Computed values

ZnPd$_4$Sc$_5$(101) surface [#123], 9.6 Å film
functional: DFT-PBEsol
work function: 3.80 eV

Fe4Pt4Ni [I4/mmm], (100) surface, 4.0 Å film
functional: HISS
work function: 4.15 eV

Cu$_2$RuTa(100) surface [#139], 5.4 Å film
functional: r²SCAN+SOC
work function: 4.59 eV

NiPd$_2$F$_8$(100) surface [#12], 8.9 Å film
functional: DFT (r2SCAN)
remark: not the ground state
work function: 6.95 eV

GaReSi(110) surface [#129], 6.7 Å film
functional: vdW-DF-C09
remark: doubtful
work function: 4.27 eV

Pd4Au4Ag, (100) film, about 8 Å thick (on the ordered crystal's own axes), with Ni for the outermost Au
functional: DFT-PBEsol
work function: 4.76 eV

CuBa$_2$O$_4$(001) surface [#139], 12.8 Å film
functional: WC
work function: 3.00 eV

ReB2-type RuB2 [P63/mmc], (10-10) surface, 7.5 Å film
functional: DFT-PBEsol
work function: 5.05 eV

GaNiHf(10-10) surface [#189], 5.9 Å film
functional: r²SCAN+SOC
work function: 4.09 eV

fcc Ir [Fm-3m], (311) surface, 10.4 Å film
functional: hybrid DFT (HSE06)
work function: 5.33 eV
experimental value: Ir (Fm-3m): work function 5.3 eV (polycrystal, Richardson value with fitted prefactor, thermionic emission)

CoRh$_2$(10-10) surface [#164], 4.6 Å film
functional: r²SCAN+rVV10
work function: 4.79 eV

Cu$_4$Ni$_3$(100) surface [#12], 5.4 Å film
functional: r²SCAN+rVV10
work function: 4.57 eV

AlAg$_3$(100) surface [#12], 6.0 Å film
functional: DFT-PBEsol
work function: 4.45 eV

Zr$_6$CN$_2$(10-10) surface [#162], 14.7 Å film
functional: DFT (r2SCAN)
work function: 3.05 eV

HfCoGe [Pnma], (001) surface, 14.2 Å film
functional: MS1
work function: 3.68 eV

RhCa$_3$Sr(001) surface [#2], 7.0 Å film
functional: hybrid DFT (HSE06)
work function: 2.59 eV